Calculated properties

We ran vdW-DF-C09 on a (110)-oriented film of TiAg2Al (around 8 angstroms thick, outermost titanium swapped out for niobium) and found that its density of states within about 0.2 eV of the Fermi level is 0.804 states/eV per atom.
When a neutral Au monovacancy (V(Au)) in tetragonal SrAuZnSi2 (No. 119) (25-atom supercell) is calculated with r2SCAN+SOC, the density of states within about 0.4 eV of the Fermi level is 0.245 states/eV per atom.
We ran PBEsol on the (001) surface plane of tetragonal SrCo4Ge6 (No. 121) (4.3 Å thick film) and found that its work function is 4.89 eV.
We ran HSE12s on Ti4Mo4C3N5 (P3m1) and found that its density of states within about 0.4 eV of the Fermi level is 0.373 states/eV per atom.
When the (311) surface of Pt (Fm-3m) (3.5 Å film) is calculated with HSE12s (remark: doubtful: it includes the strain energy of another functional's geometry), the surface energy is 1.90 J/m². As measured, Pt (Fm-3m) has a mean surface energy of 2.28 J/m² (polycrystal).
When Cr replacing vanadium (Cr(V)) (site 1 of 3) in monoclinic TiV3O8 (No. 6) (1/6 substitution) is calculated with r2SCAN0, the calculated gap between filled and empty levels is 3.786 eV, the net spin moment of the cell is 7 μB and the largest spin moment on one atom is 2.489 μB.
We ran HSE06 on the (100) surface plane of tetragonal SrNi2Si2N (No. 139) (9.5 Å thick film) and found that its calculated band gap is 0.00 eV.
When Sn substituting for As in Ti2As (Pnma) (1 in 8) is calculated with PBEsol, the density of states within about 0.4 eV of the Fermi level is 0.875 states/eV per atom.
We ran WC on MgRuSi4 (Fmmm) and found that its density of states within about 0.4 eV of the Fermi level is 0.170 states/eV per atom.
When the (001) surface plane of ferrous pseudobrookite (FeTi2O5) (20.0 Å thick film) is calculated with HSE06, the largest spin moment on one atom is 3.546 μB.
When Ti2MoPt (P4/mmm) is calculated with HSEsol, the calculated band gap is 0.00 eV.
When the (10-10) surface of ZrNi3Ge2 (P63/mmc) (10.3 Å film) is calculated with r2SCAN, the mean distance to the nearest neighbour is 2.416 Å, the distance between the film's outermost nuclei is 9.188 Å and the shortest distance between two atoms is 2.285 Å.